First-principles data

| compound | space group | case | method | remark | result | experiment |
|---|---|---|---|---|---|---|
| Hf2ZrTiSe8 | P2, #3 | 2D form, 1-layer | HSE06+D3 | - | theoretical direct gap E_g,dir 0.936 eV | - |
| GaS2 | P-1, #2 | 2D form, 3-layer slab | HISS | - | theoretical direct gap E_g,dir 2.658 eV; hole effective mass (harmonic mean over directions) 2.413 m₀ | - |
| lithium scandium tetrafluoride (LiScF4) | I4_1/a, #88 | (0 0 1) surface plane, t_film = 10.0 Å | r2SCAN+rVV10 | - | theoretical direct gap E_g,dir 6.755 eV | - |
| silver tetrachloroaurate (AgAuCl4) | C2/c, #15 | 2D form, 1-layer | HISS+SOC | - | theoretical direct gap E_g,dir 3.095 eV | - |
| HgZnS2 | - | (11-20) film, about 8 Å thick (on the ordered crystal's own axes), with Te for the outermost S | hybrid DFT (HSE06) | - | theoretical direct gap E_g,dir 2.390 eV | - |
| GeI2 | P-3m1 | sheet, 2 layers | hybrid DFT (HSE06) | - | theoretical direct gap E_g,dir 2.926 eV | - |
| hexagonal YH3O3 | P6_3/m, #176 | (0001) surface plane, t_film = 8.7 Å | TASK | doubtful: the result may have an error that comes from the set-up or the analysis | theoretical direct gap E_g,dir 5.583 eV | - |
| CsKC2 | Pnma | - | hybrid DFT (HSE06) | - | theoretical direct gap E_g,dir 4.796 eV | - |
| chalcopyrite copper gallium selenide | - | (1 1 0) surface plane, t_film = 5.9 Å | hybrid DFT (HSE06) | - | theoretical direct gap E_g,dir 1.903 eV | bulk CuGaSe2 (chalcopyrite, I-42d): band gap = 1.63 eV (298 K) |
| In2GaAs3 | C2221 | - | hybrid DFT (HSE06) | - | theoretical direct gap E_g,dir 0.658 eV | - |
| SnPtS2Te2 | Imm2, #44 | (0 1 0) surface plane, t_film = 7.8 Å | DFT-PBEsol | - | theoretical direct gap E_g,dir 0.476 eV | - |
| Ge2STe | R3m, #160 | (11-20) surface plane, t_film = 4.0 Å | revTPSS | - | theoretical direct gap E_g,dir 1.041 eV | - |
| Sr4BiBr5 | C2/m | - | HISS+SOC | - | theoretical direct gap E_g,dir 1.830 eV; hole effective mass (harmonic mean over directions) 0.512 m₀ | - |
| LiCN4H2O | P-1, #2 | - | HSE12 | - | theoretical direct gap E_g,dir 6.217 eV | - |
| Rb4OBr2 | I4/mmm, #139 | (1 0 0) surface plane, t_film = 8.1 Å | DFT (r2SCAN) | - | theoretical direct gap E_g,dir 0.796 eV | - |
| InAl3N2P2 | P3m1 | (11-20) surface, 8.8 Å film | hybrid DFT (HSE06) | - | theoretical direct gap E_g,dir 1.159 eV | - |